optB86b-vdW on r²SCAN geometries gives Nb on Zr's site in ZrSi2 in Cmcm (rich limits set by the pure elements or spontaneous vacancies, ignoring other compounds) (remark: not checked against measurements) a Nb impurity formation energy in the Zr-rich limit, referenced to bulk Nb of 1.01 eV and a Nb impurity formation energy in the Si-rich limit, referenced to bulk Nb of -1.00 eV.

LAK on r²SCAN geometries gives a Ga atom (bonded to 4 O; 3.93 Å from the defect) at an O vacancy with one H 3.3 Å away (charge -1; as H on metal; the missing O was bonded to 2 In and 2 Zn; the metals nearest to the vacant site are In at 1.6 Å, Zn at 1.8 Å, Zn at 2.0 Å, Zn at 2.3 Å and Zn at 3.6 Å) in amorphous indium gallium zinc oxide with an atomic ratio of In:Ga:Zn = 5:1:6 (remark: such values missed their lab check; a learned potential made the glass; it may ionize in a larger cell; metals trap two of the electrons, and in HSE06 such forms are almost never as stable as charge +1) a C_Q(⁷¹Ga) of -17.0 MHz.

G0W0@ωB97X-D3(BJ)//ωB97X-D3(BJ) gives gaseous Ru(iPrCp)2 (name: bis(isopropylcyclopentadienyl)ruthenium) (remark: not checked against measurements) an EB of occupied level 19 (numbered from the HOMO, degenerate levels grouped) of 22.2 eV, an EB of occupied level 20 (numbered from the HOMO, degenerate levels grouped) of 25.0 eV and an EB of occupied level 21 (numbered from the HOMO, degenerate levels grouped) of 26.7 eV.

HSE06-D3(BJ)//r²SCAN+rVV10 gives the reaction GaCl3(g) → GaCl2* + Cl* (dissociative adsorption) at two atoms of one trimer (bare As and bare As) on bare InAs(111)B surface in its (2×2) phase (surface supercell of 1.92 nm²) (remark: r2SCAN+rVV10 missed its lab check on barriers) an Ea from the adsorbed state of 1.50 eV, an ETS relative to separated reactants of 0.23 eV and a reverse barrier of 0.95 eV.

r2SCAN meta-GGA predicts that an In atom (bonded to 6 O; 3.65 Å from the defect) at interstitial H (charge -1; as H on metal; nearest metals Zn at 1.6 Å, Zn at 2.4 Å, Zn at 2.4 Å, Zn at 2.7 Å and Zn at 3.2 Å) in amorphous ternary oxide containing indium and zinc in a mole ratio of 1 to 3 (remark: not checked against measurements; a learned potential made the glass; usually not the lowest form at this charge; includes a lasting rearrangement of the glass; without the cell's charged background, about 0.2 eV higher per unit of positive charge; with the core hole its sign may differ) has an initial-state ΔBE(In 1s) vs. the In mean in the defect-free film of 0.18 eV and an initial-state In 1s core-level binding energy shift relative to the same atom in the defect-free structure of -0.03 eV.

LAK on r²SCAN geometries predicts that an In atom (bonded to 5 O; 2.55 Å from the defect) at interstitial H (charge +1; as a hydroxyl; nearest metals Zn at 2.4 Å, In at 2.5 Å, Zn at 2.5 Å, In at 2.6 Å and Zn at 2.7 Å) in amorphous indium gallium zinc oxide with an atomic ratio of In:Ga:Zn = 1:1:4 (remark: such values missed their lab check, which had only other elements; a learned potential made the glass; includes a lasting rearrangement of the glass) has a ¹¹⁵In NQCC (C_Q) of 201 MHz.

DD-PBE0 on HSE06 geometries gives C on Si's site next to Ti on Si's site in β-Si3N4 in P63/m (charge -3, spin 1/2, about C1 symmetry, nucleus: Ti with 4 N at 1.91 to 2.07 Å, part of the defect and with the most spin) a N↑ − N↓ in the atom's Voronoi cell of 0.906 electrons.

PBEsol at r²SCAN's lattice predicts that N_O–In_Sn in alpha-OSn (charge state -1, Cs symmetry) has a mean separation of the defect's nitrogen atom from 3 neighbouring tin atoms of 2.155 angstrom.